BeCN2 (I-4m2), -2% axial strain in the [001] direction / PET-OMat-S (machine-learned potential) / cell volume per atom: 10 Å^3/atom
L12 Ni3Fe (Pm-3m) / HSE06 / mean density of states in a window of roughly ±0.2 eV centred on EF: 0.171 states/eV per atom / DOS spin polarization near EF: 29.38 % / largest single-site spin moment (m_max): 3.569 Bohr magnetons; vs observed: ordered moment = 3.1 μB (single crystal, for Fe, 300 K, atomically ordered, neutron scattering)
RhLaSi2 (R-3m) / PBEsol / cell volume per atom: 19 Å^3/atom
CaKI2Br (P1) / LDA / calculated band gap Eg: 3.9 eV
Be4NaAs3 (P4/mmm) / r2SCAN / me*: 0.41 mₑ
Cu2SrBa (P4/mmm) / PBEsol / elastic modulus C13: 21.14 GPa / elastic modulus C33: 50.72 GPa / elastic modulus C44: 16.10 GPa / isotropically averaged Drude plasma energy: 4.499 eV / unscreened plasma energy in the basal plane: 4.530 eV / ωp ∥ c: 4.436 eV
Mg3N2 (P63/mmc), biaxially strained by -2.25% in the (0001) plane, cell otherwise fixed / SevenNet-0 (machine-learned potential) / strain energy: 13.49 meV per atom / half-trace of the in-plane stress tensor (compression negative): -7.876 GPa
YLiTe2 (P4/mmm) / TPSS / ΔEf: -1.3 eV/atom
AlAuMg4 (I422) / PBEsol / ρλ along the c-axis: 10.61 10⁻¹⁶ Ω m²
ζ-V4C3 / PBEsol / calculated band gap Eg: 0.0 eV
GaHBr (C2/m) / r2SCAN / frequency of the lowest Γ-point optical mode (negative values denote imaginary frequencies): -126.7 cm-1 / relative permittivity εr (electronic contribution, averaged over directions): 3.840 / long-wavelength index of refraction (isotropic average): 1.960
Ba2NF (R-3m), under 4 GPa pressure / evGW0@r²SCAN / calculated minimum direct band gap: 1.820 eV
Cd5ZnSe6 (C2) / HISS / calculated band gap Eg: 1.3 eV
rhombohedral TiBaO3 (R3m), +1.6% equibiaxial strain in (0001) / rigid-ion Morse (force field) (remark: doubtful) / strain energy: 7.389 meV per atom / half-trace of the in-plane stress tensor (compression negative): 5.618 GPa
Al3RhS6 (R-3), +1.6% axial strain in the [0001] direction / r2SCAN / mean transverse strain ε_trans: -0.337 %
ZnSnBi2 (I-42d) / PET-OMat-S (machine-learned potential) / cell volume per atom: 36 Å^3/atom
half-Heusler NiZrGe (F-43m), -1.5% equibiaxial strain in (001) / PET-OMat-S (machine-learned potential) / strain energy: 6.978 meV per atom / half-trace of the in-plane stress tensor (compression negative): -4.478 GPa
TaK2SBr5 (I4mm) / TASK / calculated minimum direct band gap: 2.571 eV
Ti3Si2 (P4/mbm) / HSE06 / cell volume per atom: 15 Å^3/atom
Ni2W (P6/mmm) / BEEF-vdW / cell volume per atom: 13 Å^3/atom
SnGe2Si2 (R3m) / PET-OMAD-S (machine-learned potential) / cell volume per atom: 24 Å^3/atom
In7P4As3 (R3m) / PBEsol / cell volume per atom: 27 Å^3/atom
RbBrF6 (R-3m), +1.5% equibiaxial strain in (10-10) / r²SCAN+D3(BJ)-ATM / calculated band gap Eg: 4.2 eV
VZr2HfN4 (P-6m2) / PET-MAD-S 1.6 (machine-learned potential) (remark: without LO-TO splitting) / highest-frequency Γ mode without LO–TO splitting: 683 cm-1
wurtzite MgSe, +0.75% axial strain in the [11-20] direction / r2SCAN / strain energy: 0.216 meV per atom / uniaxial stress (+ tensile, − compressive): 0.360 GPa
CdBa2B2O6 (C2/m) / HSE06 / ΔEf: -2.5 eV/atom
Ni2Al (I4/mmm) / r2SCAN / basal-plane resistivity scaling figure of merit (ρ0λ): 6.785 10⁻¹⁶ Ω m² / ρλ along the c-axis: 7.540 10⁻¹⁶ Ω m²
PbS (P21/m), under 3 GPa pressure / PBEsol (remark: doubtful) / relative permittivity εr (electronic contribution, averaged over directions): 14.03 / long-wavelength index of refraction (isotropic average): 3.745; vs observed: PbS (Fm-3m) at ambient pressure: refractive index = 4 (at 10600 nm, 298 K); PbS (NaCl type, Fm-3m) at ambient pressure: electronic permittivity = 17.2 (300 K)
AlPd2Nb (P4/mmm) / MACE-MPA-0 (machine-learned potential) / Voigt–Reuss–Hill shear modulus: 72.97 GPa / polycrystalline Young's modulus (Hill): 191.4 GPa / elastic modulus C11: 241.3 GPa / elastic modulus C12: 129.8 GPa / elastic modulus C13: 133.6 GPa / elastic modulus C33: 244.4 GPa
Zn2CdMgTeSe3 (Cm), shear strain of +1.5% between the [010] and [001] directions / HSE06 / calculated band gap Eg: 2.2 eV
MgBaAsBr (P4/nmm), +2% equibiaxial strain in (110) / MS2 / calculated minimum direct band gap: 1.637 eV
HgCdMgTe3 (P-4m2) / PBEsol / frequency of the lowest Γ-point optical mode (negative values denote imaginary frequencies): 19.43 cm-1